1. ordered Ba0.25Sr0.75IBr in Pm, no. 6: r2SCAN+D3(BJ) (remark: doubtful: it includes the strain energy of another functional's geometry) energy of mixing ΔE_mix (reference states: BaIBr and SrIBr, both in space group Pnma) 4.001 meV per atom